Ca$_3$Mn$_2$N$_4$ (No. 12), ferromagnetic (010) planes stacked antiferromagnetically | WC | net magnetic moment: 0.0 μB/atom